Calculations on the protonolysis reaction HfF$_{4}$(g) + CH$_{3}$OH(g) → Hf(CH$_{3}$O)F$_{3}$(g) + HF(g) with collision-limit rate theory on r2SCAN-D4//ωB97X-D3(BJ) (remark: the same calculation in ωB97M-V missed its lab check on rates; no saddle was found, and the real rate may be far lower) yield a log10 of an upper bound on the rate constant in cm³ molecule⁻¹ s⁻¹ (100 °C, high-pressure limit) of -14.3, a log10 of an upper bound on the rate constant in cm³ molecule⁻¹ s⁻¹ (200 °C, high-pressure limit) of -13.3, a log10 of an upper bound on the rate constant in cm³ molecule⁻¹ s⁻¹ (300 °C, high-pressure limit) of -12.7 and a log10 of an upper bound on the rate constant in cm³ molecule⁻¹ s⁻¹ (400 °C, high-pressure limit) of -12.2. Calculations on Mg on Si's site next to a vacancy of N in beta-Si3N4 (space group P63/m) (charge -1, Cs symmetry, local vibrational mode: the highest of 2, mostly of atoms other than the defect's Mg) with PBEsol at r2SCAN's lattice yield a harmonic wavenumber of 1180 cm-1. Calculations on an Al atom (bonded to 3 C, and to O of the surface) of intact adsorbed AlMe3 on α-cristobalite SiO$_{2}$(101) surface with 2.4 OSi(CH3)3 and 2.4 OH groups per nm² (0.61 nm⁻² coverage) with r2SCAN+rVV10 (remark: one of several forms of this termination) yield a shortest bond length Al-C of 1.96 Å, a longest bond length Al-C of 1.99 Å, a bond length Al-O (to the surface) of 2.01 Å and a height above the adsorbate-free surface's top heavy atom of -1.6 Å. Calculations on C-site O paired with C-site O in 4H-silicon carbide (space group P6$_{3}$mc) (4H polytype, charge -1, spin 1/2, on the hexagonal site of C and the hexagonal site of C, about C1 symmetry, nucleus: Si with 3 C at 1.90 to 1.95 Å, 2.98 Å from the atom with the most spin) with r2SCAN on HSE06 geometries yield a net spin on the atom (in its Voronoi cell) of 0.112 electrons. With ωB97X-D3(BJ), we obtain for gaseous HfI (name: hafnium monoiodide) a Hirshfeld charge on the Hf atom of 0.16 e, a Hirshfeld charge on the I atom of -0.16 e, a Hirshfeld spin population on the Hf atom of 1.00 and a Hirshfeld spin population on the I atom of -0.01. With r²SCAN, we obtain for an O atom (bonded to 1 In, 1 Ga and 1 Zn; 3.36 Å from the defect) at an O vacancy (charge 0; the missing O was bonded to 1 Ga and 2 Zn; nearest metals Ga at 1.6 Å, Zn at 1.6 Å, Zn at 2.8 Å, Zn at 3.0 Å and Zn at 3.3 Å) in amorphous 2:1:1 indium-gallium-zinc oxide (remark: such values missed their lab check; a learned potential made the glass) a quadrupole coupling C_Q of ¹⁷O of -3.48 MHz and a field-gradient asymmetry η of 0.57. Calculations on the first transition state for Si-N bond cleavage in the silicon nitride cluster model SiH(OH)$_{2}$-NHSiH$_{3}$ by HF in water (3 further explicit waters, etchant at 1 mol/L, associative path; at this point: Si-F forms) with B3LYP-D4/C-PCM yield a Si-N distance (bond to the leaving group) of 1.845 Å, a magnitude of the imaginary frequency of 148 cm-1, a Si-F distance (forming bond) of 2.307 Å and an angle between the forming bond and the bond to the leaving group of 74 degrees. Calculations on the intermediate in the aqueous cleavage of the Si-O bond of Si(OSi(OH)3)2F-OSi(OH)3 (a cluster model of SiO2) by OH⁻ (3 further explicit waters, etchant at 1 mol/L, associative path; at this point: adduct) with ωB97M-V/SMD//B3LYP-D4 yield a Si-O Wiberg bond order (bond to the leaving group) of 0.55, an intrinsic atomic orbital charge on the central Si of 1.92 e and an intrinsic atomic orbital charge on the leaving O of -1.03 e. Calculations on an O atom (bonded to 4 In; 2.97 Å from the defect) at an O vacancy (charge 0; the missing O was bonded to 2 In and 1 Ga; nearest metals In at 2.4 Å, In at 2.5 Å, Ga at 3.1 Å, Ga at 3.4 Å and In at 3.5 Å) in low-density amorphous InGaZnO$_{4}$ (5.24 g/cm³) with HSE06 on r2SCAN geometries (remark: such values missed their lab check; a learned potential made the glass) yield a quadrupole coupling C_Q of ¹⁷O of -2.87 MHz. With LDA, we obtain for rutile TiO$_{2}$ with 1 Ti replaced by Mg and 2 by Ta in a supercell of 16 formula units (lowest-energy configuration found, relaxed at zero stress, space group Cm, ideal rutile axes a ≤ b, single domain, clamped, 0 K) (remark: the same calculation in r2SCAN+rVV10 missed its lab check; the rutile cell can't hold a distortion that may lower it; functionals disagree on how polar it is; the cell is polar, so this may be a frozen ferroelectric's response; undoped rutile TiO2 comes out much too soft) a lowest principal static permittivity of 122, a middle principal static permittivity of 157 and a highest principal static permittivity of 439. With r²SCAN, we obtain for an extra Rh atom in hydrogenated amorphous silicon nitride (SiN:H) with 20% H (charge +3, mean over cells' lowest sites) (remark: the glass is a bond-switching model; the guest binds to a flaw of the glass in some cells) a Bader charge of Rh of 0.78 e and a net spin moment of 0 μB. With RPBE//rev-vdW-DF2, we obtain for Si-terminated IrSi(011) slab (axes b < a < c) carrying adsorbed SiCl$_{3}$CH$_{3}$ (remark: the same calculation in rev-vdW-DF2 missed its lab check) an adsorption energy (negative if bound) of 0.27 eV and a formation energy (against CH4(g), SiH4(g), HCl(g) and H2(g)) of -1.69 eV. With r2SCAN+rVV10, we obtain for gadolinium-doped wurtzite Ga$_{0.75}$Sc$_{0.25}$N (12.5% of cation sites) (zero stress, one Ga$_{30}$Sc$_{12}$Gd$_{6}$N$_{48}$ SQS supercell, coherent switching path through the planar layered-hexagonal structure) (remark: not checked against measurements) a switching barrier of 200.7 meV per formula unit and an energy of the reversed state relative to the start, with the dopants left in place of 3.8 meV per formula unit. With r2SCAN+rVV10, we obtain for a Pca2_1 Hf$_{0.5}$Zr$_{0.5}$O$_{2}$ (101) slab in vacuum (8 cation layers) (unpassivated surfaces, +3% equibiaxial strain, polar direction c, Hf and Zr ordered in alternate layers) (remark: not checked against measurements; it may have no barrier to the lower form; only metastable; the k-mesh can miss a band edge) an electron affinity (from the bulk band edge, polarization's positive face) of 1.43 eV and an electron affinity (from the bulk band edge, polarization's negative face) of 2.51 eV. Calculations on tricarbonyl(trimethylenemethane)ruthenium adsorbed on a full inhibitor layer of butanethiol (bound by BuSH + OH* → C4H9S* + H2O; 2.7 per nm²) on amorphous TiO$_{2}$ with 4.1 OH/nm² (at a gas pressure of 10 Pa, in a 1.46 nm² simulation cell) with transition-state theory on rev-vdW-DF2//r2SCAN+rVV10 (remark: not checked against measurements; one patch of a glass that a learned potential made; with estimated vibrations) yield a log10 of the equilibrium fractional coverage by the intact molecule, ignoring reactions (250 °C) of -8.2. With PBE0-D3(BJ)/SMD//B3LYP-D4, we obtain for Si–O scission (cluster: Si(CH$_{3}$)$_{2}$(OH)-OSi(OH)$_{3}$, model for: low-k OSG, etchant: aq. OH⁻) (3 additional explicit H₂O, etchant at 1 mol L⁻¹, associative reaction path) (remark: this method missed its lab check) a Gibbs energy barrier at 25 °C (largest rise from the reactants or any minimum reached first) of 86.6 kJ/mol and a log10 of the Eyring rate per bond in s⁻¹ (25 °C, 1 mol/L of etchant) of -2.4.